DFT results

compound & symmetry & functional & remark & result \\
\hline
CoGa/InP(100) & - & r2SCAN meta-GGA & - & interfacial energy 0.840 J/m^2 \\
Mg3MoO6(21-34) slab & R-3 & r2SCAN meta-GGA & - & surface energy per unit area 1.20 J/m^2 \\
PdCoO2(01-15) (R-3m) on a TiC(100) (Fm-3m) substrate & - & r2SCAN+rVV10 & - & work of separation 1.99 J/m^2; shortest interatomic distance across the interface 2.00 Å; work function of PdCoO2 minus that of TiC -0.495 eV \\
BaZrO3(110) (Pm-3m)/Ca2Ta2O7(110) (Fd-3m) interface & - & r2SCAN+rVV10 with HSE06 band edges & - & hole barrier from BaZrO3 into Ca2Ta2O7 -0.381 eV; electron barrier from Ca2Ta2O7 into BaZrO3 0.587 eV \\
Sr5Si3/Si(100) & - & r2SCAN with HSE06 band edges & - & Schottky barrier height for electrons 0.190 eV; Schottky barrier height for holes 0.929 eV \\
Yb(100) (Fm-3m) on a WC(10-11) (P-6m2) substrate & - & r2SCAN+rVV10 & - & work of separation 3.10 J/m^2; shortest interatomic distance across the interface 2.50 Å; work function of Yb minus that of WC -1.49 eV \\
Co2B(110) (I4/mcm) contact on HfS2(0001) (P-3m1) & - & r2SCAN+rVV10 with HSE06 band edges & this method failed a lab check: a barrier's change between two metals on one substrate & Schottky barrier height for electrons 0.265 eV; Schottky barrier height for holes 1.58 eV \\
Li2CN2(100) (I4/mmm)/SnO2(110) (P4_2/mnm) interface & - & r2SCAN+rVV10 with HSE06 band edges & - & hole barrier from Li2CN2 into SnO2 1.88 eV; electron barrier from SnO2 into Li2CN2 3.95 eV \\
Fm-3m AcH2(110) on I-42d ZnGeAs2(101) & - & r2SCAN+rVV10 & this method failed a lab check: work of separation & work of separation 1.66 J/m^2 \\
Sr3SiO5(100) (P4/ncc)/BaMg2P2(10-11) (P-3m1) interface & - & r2SCAN+rVV10 with HSE06 band edges & - & hole barrier from Sr3SiO5 into BaMg2P2 -2.64 eV; electron barrier from BaMg2P2 into Sr3SiO5 1.21 eV \\
I4/mcm KN3(112) on P63/mmc MoSe2(0001) & - & r2SCAN+rVV10 with HSE06 band edges & - & hole barrier from KN3 into MoSe2 -0.304 eV; electron barrier from MoSe2 into KN3 3.81 eV \\
P4/mmm TiAl(101) on P63/mmc MoTe2(0001) & - & r2SCAN+rVV10 with HSE06 band edges & this method failed a lab check: a barrier's change between two metals on one substrate & Schottky barrier height for electrons 0.343 eV; Schottky barrier height for holes 0.865 eV \\